r2SCAN+rVV10 with HSE06 band edges gives Cu3TaS4(110) [P-43m] on top of CsPbBr3(010) [Pnma] a valence offset (film less substrate) of 0.399 eV and a conduction offset (film less substrate) of 1.58 eV. r2SCAN+rVV10 with HSE06 band edges predicts that MoO3(100) [Pnma] on top of PbSe(110) [Fm-3m] has a valence offset (film less substrate) of -2.70 eV and a conduction offset (film less substrate) of 0.192 eV. r2SCAN+rVV10 gives Pm-3m HfIr3(100) on P4/mmm NbRu(101) a work of separation of 5.65 J/m², a shortest distance across of 2.44 Å and a contact potential of 0.657 eV. r2SCAN+rVV10 gives Fm-3m TaN(100) on I4/mcm Co2B(110) a work of separation of 3.28 J/m², a shortest distance across of 2.32 Å and a contact potential of -0.873 eV. r2SCAN+rVV10 with HSE06 band edges gives ZrO2(110) [Fm-3m] on top of DyCl3(001) [Cmcm] (remark: 4f levels left out) a valence offset (film less substrate) of 2.56 eV and a conduction offset (film less substrate) of 2.77 eV. r2SCAN+rVV10 gives TaB2(10-11) [P6/mmm] on InP(110) [F-43m] a shortest distance across of 1.91 Å and an interface dipole of -0.190 eV. r2SCAN+rVV10 gives Al(111) [Fm-3m] on Mg2PN3(100) [Cmc2_1], coincidence cell 2 a shortest distance across of 2.04 Å and an interface dipole of 2.70 eV. r2SCAN+rVV10 with HSE06 band edges gives GeSe(001) [Pnma] on top of NdGaO3(100) [Pnma] (remark: 4f levels left out) a valence offset (film less substrate) of 2.77 eV and a conduction offset (film less substrate) of -1.57 eV. r2SCAN+rVV10 with HSE06 band edges gives a Mg(0001) [P6_3/mmc]/GeTe(111) [Fm-3m] Schottky contact (remark: this method failed a lab check: a barrier's change between two metals on one substrate) an electron barrier of 0.305 eV and a hole barrier of -0.0238 eV. r2SCAN+rVV10 predicts that Lu3BC3 in Cmcm has a magnetic moment of 0.00 μB/atom. r2SCAN+rVV10 gives Ti(0001) [P6_3/mmc] on DyCl3(010) [Cmcm], coincidence cell 2 a shortest distance across of 2.48 Å and an interface dipole of 1.02 eV. r2SCAN+rVV10 predicts that Fm-3m Co2MnSn(111) on Fd-3m C(111), fit 2 has a shortest distance across of 2.00 Å.